Calculated properties

Boltzmann equation in r2SCAN, with Mg's mass set to 88.8 gives AgMg₂GaTe₄ in I4̄2m (temperature: 300, mass of: Mg, mass: 88.8) an orientation-averaged phonon thermal conductivity at 300 K from the Boltzmann transport equation using r²SCAN and a modified mass for one element of 2.72 W m⁻¹ K⁻¹, a r2SCAN Boltzmann-transport lattice thermal conductivity κl along the best-conducting direction at 300 K after mass substitution on one element of 2.78 W m⁻¹ K⁻¹, a smallest principal component of the lattice thermal conductivity tensor at 300 K from the Boltzmann transport equation with r²SCAN and a modified mass for one element of 2.69 W m⁻¹ K⁻¹, a r2SCAN-BTE phonon thermal conductivity anisotropy factor (highest/lowest direction) at 300 K after changing the atomic mass of one element of 1.03, a mean phonon thermal conductivity of the isotopically pure crystal at 300 K from the Boltzmann transport equation in r2SCAN, with the mass of one element altered of 2.75 W m⁻¹ K⁻¹ and a mean relative phonon linewidth at 300 K (BTE, r2SCAN, one element's mass changed) of 1.83 %.

Boltzmann equation in r2SCAN, with Mg's mass set to 65.4 gives MgZrN₂ in P3m1 (temperature: 300, mass of: Mg, mass: 65.4) an orientation-averaged phonon thermal conductivity at 300 K from the Boltzmann transport equation using r²SCAN and a modified mass for one element of 17.49 W m⁻¹ K⁻¹, a r2SCAN Boltzmann-transport lattice thermal conductivity κl along the best-conducting direction at 300 K after mass substitution on one element of 18.71 W m⁻¹ K⁻¹, a smallest principal component of the lattice thermal conductivity tensor at 300 K from the Boltzmann transport equation with r²SCAN and a modified mass for one element of 15.04 W m⁻¹ K⁻¹, a r2SCAN-BTE phonon thermal conductivity anisotropy factor (highest/lowest direction) at 300 K after changing the atomic mass of one element of 1.24, a mean phonon thermal conductivity of the isotopically pure crystal at 300 K from the Boltzmann transport equation in r2SCAN, with the mass of one element altered of 18.38 W m⁻¹ K⁻¹ and a mean relative phonon linewidth at 300 K (BTE, r2SCAN, one element's mass changed) of 1.58 %.

Boltzmann equation in r2SCAN+rVV10, with Se's mass set to 32.1 predicts that MgGaAlSe4 in I-4 (temperature: 300, mass of: Se, mass: 32.1) has an orientation-averaged phonon thermal conductivity at 300 K from the Boltzmann transport equation using r²SCAN and a modified mass for one element of 9.00 W m⁻¹ K⁻¹, a r2SCAN Boltzmann-transport lattice thermal conductivity κl along the best-conducting direction at 300 K after mass substitution on one element of 11.05 W m⁻¹ K⁻¹, a smallest principal component of the lattice thermal conductivity tensor at 300 K from the Boltzmann transport equation with r²SCAN and a modified mass for one element of 7.97 W m⁻¹ K⁻¹, a r2SCAN-BTE phonon thermal conductivity anisotropy factor (highest/lowest direction) at 300 K after changing the atomic mass of one element of 1.39, a mean phonon thermal conductivity of the isotopically pure crystal at 300 K from the Boltzmann transport equation in r2SCAN, with the mass of one element altered of 9.21 W m⁻¹ K⁻¹ and a mean relative phonon linewidth at 300 K (BTE, r2SCAN, one element's mass changed) of 0.80 %.

Boltzmann equation in r2SCAN, with Cd's mass set to 76.7 predicts that CdSnAsP in I2₁2₁2₁ (temperature: 300, mass of: Cd, mass: 76.7) has an orientation-averaged phonon thermal conductivity at 300 K from the Boltzmann transport equation using r²SCAN and a modified mass for one element of 13.22 W m⁻¹ K⁻¹, a r2SCAN Boltzmann-transport lattice thermal conductivity κl along the best-conducting direction at 300 K after mass substitution on one element of 13.83 W m⁻¹ K⁻¹, a smallest principal component of the lattice thermal conductivity tensor at 300 K from the Boltzmann transport equation with r²SCAN and a modified mass for one element of 12.65 W m⁻¹ K⁻¹, a r2SCAN-BTE phonon thermal conductivity anisotropy factor (highest/lowest direction) at 300 K after changing the atomic mass of one element of 1.09, a mean phonon thermal conductivity of the isotopically pure crystal at 300 K from the Boltzmann transport equation in r2SCAN, with the mass of one element altered of 13.44 W m⁻¹ K⁻¹ and a mean relative phonon linewidth at 300 K (BTE, r2SCAN, one element's mass changed) of 1.28 %.

Boltzmann equation in r2SCAN+rVV10, with Rb's mass set to 39 predicts that RbLiZnS2 in I-4m2 (temperature: 300, grain: 50, mass of: Rb, mass: 39.0) has an orientation-averaged phonon thermal conductivity at 300 K from the Boltzmann transport equation using r²SCAN and a modified mass for one element of 4.19 W m⁻¹ K⁻¹, a r2SCAN Boltzmann-transport lattice thermal conductivity κl along the best-conducting direction at 300 K after mass substitution on one element of 5.21 W m⁻¹ K⁻¹, a smallest principal component of the lattice thermal conductivity tensor at 300 K from the Boltzmann transport equation with r²SCAN and a modified mass for one element of 2.14 W m⁻¹ K⁻¹, a r2SCAN-BTE phonon thermal conductivity anisotropy factor (highest/lowest direction) at 300 K after changing the atomic mass of one element of 2.43, a mean phonon thermal conductivity of the isotopically pure crystal at 300 K from the Boltzmann transport equation in r2SCAN, with the mass of one element altered of 4.29 W m⁻¹ K⁻¹ and a mean relative phonon linewidth at 300 K (BTE, r2SCAN, one element's mass changed) of 1.70 %.

Boltzmann equation in r2SCAN, with Sn's mass set to 47.9 gives Sr₂La₂MgSn₃O₁₂ in P1 (temperature: 300, mass of: Sn, mass: 47.9) an orientation-averaged phonon thermal conductivity at 300 K from the Boltzmann transport equation using r²SCAN and a modified mass for one element of 4.18 W m⁻¹ K⁻¹, a r2SCAN Boltzmann-transport lattice thermal conductivity κl along the best-conducting direction at 300 K after mass substitution on one element of 4.39 W m⁻¹ K⁻¹, a smallest principal component of the lattice thermal conductivity tensor at 300 K from the Boltzmann transport equation with r²SCAN and a modified mass for one element of 3.87 W m⁻¹ K⁻¹, a r2SCAN-BTE phonon thermal conductivity anisotropy factor (highest/lowest direction) at 300 K after changing the atomic mass of one element of 1.14, a mean phonon thermal conductivity of the isotopically pure crystal at 300 K from the Boltzmann transport equation in r2SCAN, with the mass of one element altered of 4.19 W m⁻¹ K⁻¹ and a mean relative phonon linewidth at 300 K (BTE, r2SCAN, one element's mass changed) of 2.68 %.

Boltzmann equation in r2SCAN, with B's mass set to 88.9 gives cristobalite-type BAsO4 in I-4 (temperature: 300, mass of: B, mass: 88.9) an orientation-averaged phonon thermal conductivity at 300 K from the Boltzmann transport equation using r²SCAN and a modified mass for one element of 34.26 W m⁻¹ K⁻¹, a r2SCAN Boltzmann-transport lattice thermal conductivity κl along the best-conducting direction at 300 K after mass substitution on one element of 36.04 W m⁻¹ K⁻¹, a smallest principal component of the lattice thermal conductivity tensor at 300 K from the Boltzmann transport equation with r²SCAN and a modified mass for one element of 30.71 W m⁻¹ K⁻¹, a r2SCAN-BTE phonon thermal conductivity anisotropy factor (highest/lowest direction) at 300 K after changing the atomic mass of one element of 1.17, a mean phonon thermal conductivity of the isotopically pure crystal at 300 K from the Boltzmann transport equation in r2SCAN, with the mass of one element altered of 36.51 W m⁻¹ K⁻¹ and a mean relative phonon linewidth at 300 K (BTE, r2SCAN, one element's mass changed) of 0.91 %.

Boltzmann equation in r2SCAN, with Li's mass set to 1 predicts that Li₅TaO₅ in C2/m (temperature: 300, mass of: Li, mass: 1.0) has an orientation-averaged phonon thermal conductivity at 300 K from the Boltzmann transport equation using r²SCAN and a modified mass for one element of 10.42 W m⁻¹ K⁻¹, a r2SCAN Boltzmann-transport lattice thermal conductivity κl along the best-conducting direction at 300 K after mass substitution on one element of 16.80 W m⁻¹ K⁻¹, a smallest principal component of the lattice thermal conductivity tensor at 300 K from the Boltzmann transport equation with r²SCAN and a modified mass for one element of 6.97 W m⁻¹ K⁻¹, a r2SCAN-BTE phonon thermal conductivity anisotropy factor (highest/lowest direction) at 300 K after changing the atomic mass of one element of 2.41, a mean phonon thermal conductivity of the isotopically pure crystal at 300 K from the Boltzmann transport equation in r2SCAN, with the mass of one element altered of 10.43 W m⁻¹ K⁻¹ and a mean relative phonon linewidth at 300 K (BTE, r2SCAN, one element's mass changed) of 3.98 %.

Boltzmann equation in r2SCAN, with In's mass set to 27 gives CuAu-ordered In₀.₅Al₀.₅As in P4̄m2 (temperature: 300, mass of: In, mass: 27.0) an orientation-averaged phonon thermal conductivity at 300 K from the Boltzmann transport equation using r²SCAN and a modified mass for one element of 47.50 W m⁻¹ K⁻¹, a r2SCAN Boltzmann-transport lattice thermal conductivity κl along the best-conducting direction at 300 K after mass substitution on one element of 49.26 W m⁻¹ K⁻¹, a smallest principal component of the lattice thermal conductivity tensor at 300 K from the Boltzmann transport equation with r²SCAN and a modified mass for one element of 43.98 W m⁻¹ K⁻¹, a r2SCAN-BTE phonon thermal conductivity anisotropy factor (highest/lowest direction) at 300 K after changing the atomic mass of one element of 1.12, a mean phonon thermal conductivity of the isotopically pure crystal at 300 K from the Boltzmann transport equation in r2SCAN, with the mass of one element altered of 47.52 W m⁻¹ K⁻¹ and a mean relative phonon linewidth at 300 K (BTE, r2SCAN, one element's mass changed) of 0.35 %.

Boltzmann equation in r2SCAN, with Hg's mass set to 65.4 gives ordered Mg₀.₅Hg₀.₅Te in I4̄2d (temperature: 300, mass of: Hg, mass: 65.4) an orientation-averaged phonon thermal conductivity at 300 K from the Boltzmann transport equation using r²SCAN and a modified mass for one element of 1.80 W m⁻¹ K⁻¹, a r2SCAN Boltzmann-transport lattice thermal conductivity κl along the best-conducting direction at 300 K after mass substitution on one element of 1.83 W m⁻¹ K⁻¹, a smallest principal component of the lattice thermal conductivity tensor at 300 K from the Boltzmann transport equation with r²SCAN and a modified mass for one element of 1.75 W m⁻¹ K⁻¹, a r2SCAN-BTE phonon thermal conductivity anisotropy factor (highest/lowest direction) at 300 K after changing the atomic mass of one element of 1.05, a mean phonon thermal conductivity of the isotopically pure crystal at 300 K from the Boltzmann transport equation in r2SCAN, with the mass of one element altered of 1.82 W m⁻¹ K⁻¹ and a mean relative phonon linewidth at 300 K (BTE, r2SCAN, one element's mass changed) of 2.91 %.

Boltzmann equation in r2SCAN+rVV10, with Mg's mass set to 112.4 predicts that ordered Mg₀.₂₅Cd₀.₇₅Se in P4̄3m (temperature: 300, grain: 20, mass of: Mg, mass: 112.4) has an orientation-averaged phonon thermal conductivity at 300 K from the Boltzmann transport equation using r²SCAN and a modified mass for one element of 6.28 W m⁻¹ K⁻¹, a r2SCAN Boltzmann-transport lattice thermal conductivity κl along the best-conducting direction at 300 K after mass substitution on one element of 6.28 W m⁻¹ K⁻¹, a smallest principal component of the lattice thermal conductivity tensor at 300 K from the Boltzmann transport equation with r²SCAN and a modified mass for one element of 6.28 W m⁻¹ K⁻¹, a r2SCAN-BTE phonon thermal conductivity anisotropy factor (highest/lowest direction) at 300 K after changing the atomic mass of one element of 1.00, a mean phonon thermal conductivity of the isotopically pure crystal at 300 K from the Boltzmann transport equation in r2SCAN, with the mass of one element altered of 6.40 W m⁻¹ K⁻¹ and a mean relative phonon linewidth at 300 K (BTE, r2SCAN, one element's mass changed) of 2.34 %.

Boltzmann equation in r2SCAN, with La's mass set to 40 gives double perovskite La₂MgTiO₆ (temperature: 300, grain: 20, mass of: La, mass: 40.0) an orientation-averaged phonon thermal conductivity at 300 K from the Boltzmann transport equation using r²SCAN and a modified mass for one element of 5.74 W m⁻¹ K⁻¹, a r2SCAN Boltzmann-transport lattice thermal conductivity κl along the best-conducting direction at 300 K after mass substitution on one element of 6.35 W m⁻¹ K⁻¹, a smallest principal component of the lattice thermal conductivity tensor at 300 K from the Boltzmann transport equation with r²SCAN and a modified mass for one element of 5.27 W m⁻¹ K⁻¹, a r2SCAN-BTE phonon thermal conductivity anisotropy factor (highest/lowest direction) at 300 K after changing the atomic mass of one element of 1.20, a mean phonon thermal conductivity of the isotopically pure crystal at 300 K from the Boltzmann transport equation in r2SCAN, with the mass of one element altered of 5.75 W m⁻¹ K⁻¹ and a mean relative phonon linewidth at 300 K (BTE, r2SCAN, one element's mass changed) of 2.30 %.

Boltzmann equation in r2SCAN, with P's mass set to 74.9 predicts that ordered MgSnAs₁.₅P₀.₅ in C2 (temperature: 300, mass of: P, mass: 74.9) has an orientation-averaged phonon thermal conductivity at 300 K from the Boltzmann transport equation using r²SCAN and a modified mass for one element of 13.61 W m⁻¹ K⁻¹, a r2SCAN Boltzmann-transport lattice thermal conductivity κl along the best-conducting direction at 300 K after mass substitution on one element of 14.95 W m⁻¹ K⁻¹, a smallest principal component of the lattice thermal conductivity tensor at 300 K from the Boltzmann transport equation with r²SCAN and a modified mass for one element of 12.62 W m⁻¹ K⁻¹, a r2SCAN-BTE phonon thermal conductivity anisotropy factor (highest/lowest direction) at 300 K after changing the atomic mass of one element of 1.18, a mean phonon thermal conductivity of the isotopically pure crystal at 300 K from the Boltzmann transport equation in r2SCAN, with the mass of one element altered of 13.88 W m⁻¹ K⁻¹ and a mean relative phonon linewidth at 300 K (BTE, r2SCAN, one element's mass changed) of 0.67 %.

Boltzmann equation in r2SCAN, with In's mass set to 45 gives wolframite InTaO4 in P2/c (temperature: 300, mass of: In, mass: 45.0) an orientation-averaged phonon thermal conductivity at 300 K from the Boltzmann transport equation using r²SCAN and a modified mass for one element of 12.35 W m⁻¹ K⁻¹, a r2SCAN Boltzmann-transport lattice thermal conductivity κl along the best-conducting direction at 300 K after mass substitution on one element of 15.82 W m⁻¹ K⁻¹, a smallest principal component of the lattice thermal conductivity tensor at 300 K from the Boltzmann transport equation with r²SCAN and a modified mass for one element of 9.10 W m⁻¹ K⁻¹, a r2SCAN-BTE phonon thermal conductivity anisotropy factor (highest/lowest direction) at 300 K after changing the atomic mass of one element of 1.74, a mean phonon thermal conductivity of the isotopically pure crystal at 300 K from the Boltzmann transport equation in r2SCAN, with the mass of one element altered of 12.36 W m⁻¹ K⁻¹ and a mean relative phonon linewidth at 300 K (BTE, r2SCAN, one element's mass changed) of 1.30 %.

Boltzmann equation in r2SCAN, with Hg's mass set to 112.4 predicts that MgHgZn2S4 in I-42m (temperature: 300, mass of: Hg, mass: 112.4) has an orientation-averaged phonon thermal conductivity at 300 K from the Boltzmann transport equation using r²SCAN and a modified mass for one element of 4.56 W m⁻¹ K⁻¹, a r2SCAN Boltzmann-transport lattice thermal conductivity κl along the best-conducting direction at 300 K after mass substitution on one element of 4.91 W m⁻¹ K⁻¹, a smallest principal component of the lattice thermal conductivity tensor at 300 K from the Boltzmann transport equation with r²SCAN and a modified mass for one element of 3.85 W m⁻¹ K⁻¹, a r2SCAN-BTE phonon thermal conductivity anisotropy factor (highest/lowest direction) at 300 K after changing the atomic mass of one element of 1.27, a mean phonon thermal conductivity of the isotopically pure crystal at 300 K from the Boltzmann transport equation in r2SCAN, with the mass of one element altered of 4.64 W m⁻¹ K⁻¹ and a mean relative phonon linewidth at 300 K (BTE, r2SCAN, one element's mass changed) of 2.02 %.

Boltzmann equation in r2SCAN, with Te's mass set to 79 predicts that CuMg2GaTe4 in I-42m (temperature: 300, mass of: Te, mass: 79.0) has an orientation-averaged phonon thermal conductivity at 300 K from the Boltzmann transport equation using r²SCAN and a modified mass for one element of 6.56 W m⁻¹ K⁻¹, a r2SCAN Boltzmann-transport lattice thermal conductivity κl along the best-conducting direction at 300 K after mass substitution on one element of 6.87 W m⁻¹ K⁻¹, a smallest principal component of the lattice thermal conductivity tensor at 300 K from the Boltzmann transport equation with r²SCAN and a modified mass for one element of 5.94 W m⁻¹ K⁻¹, a r2SCAN-BTE phonon thermal conductivity anisotropy factor (highest/lowest direction) at 300 K after changing the atomic mass of one element of 1.16, a mean phonon thermal conductivity of the isotopically pure crystal at 300 K from the Boltzmann transport equation in r2SCAN, with the mass of one element altered of 6.69 W m⁻¹ K⁻¹ and a mean relative phonon linewidth at 300 K (BTE, r2SCAN, one element's mass changed) of 1.20 %.

Boltzmann equation in r2SCAN+rVV10, with Zn's mass set to 24.3 gives Mg₂ZnS₃ in Cc (temperature: 300, mass of: Zn, mass: 24.3) an orientation-averaged phonon thermal conductivity at 300 K from the Boltzmann transport equation using r²SCAN and a modified mass for one element of 27.97 W m⁻¹ K⁻¹, a r2SCAN Boltzmann-transport lattice thermal conductivity κl along the best-conducting direction at 300 K after mass substitution on one element of 29.75 W m⁻¹ K⁻¹, a smallest principal component of the lattice thermal conductivity tensor at 300 K from the Boltzmann transport equation with r²SCAN and a modified mass for one element of 26.20 W m⁻¹ K⁻¹, a r2SCAN-BTE phonon thermal conductivity anisotropy factor (highest/lowest direction) at 300 K after changing the atomic mass of one element of 1.14, a mean phonon thermal conductivity of the isotopically pure crystal at 300 K from the Boltzmann transport equation in r2SCAN, with the mass of one element altered of 29.12 W m⁻¹ K⁻¹ and a mean relative phonon linewidth at 300 K (BTE, r2SCAN, one element's mass changed) of 0.69 %.

Boltzmann equation in r2SCAN, with Zr's mass set to 178.5 gives Zr₃WN₆ in Cmc2₁ (temperature: 300, mass of: Zr, mass: 178.5) an orientation-averaged phonon thermal conductivity at 300 K from the Boltzmann transport equation using r²SCAN and a modified mass for one element of 6.19 W m⁻¹ K⁻¹, a r2SCAN Boltzmann-transport lattice thermal conductivity κl along the best-conducting direction at 300 K after mass substitution on one element of 7.43 W m⁻¹ K⁻¹, a smallest principal component of the lattice thermal conductivity tensor at 300 K from the Boltzmann transport equation with r²SCAN and a modified mass for one element of 4.42 W m⁻¹ K⁻¹, a r2SCAN-BTE phonon thermal conductivity anisotropy factor (highest/lowest direction) at 300 K after changing the atomic mass of one element of 1.68, a mean phonon thermal conductivity of the isotopically pure crystal at 300 K from the Boltzmann transport equation in r2SCAN, with the mass of one element altered of 6.28 W m⁻¹ K⁻¹ and a mean relative phonon linewidth at 300 K (BTE, r2SCAN, one element's mass changed) of 1.60 %.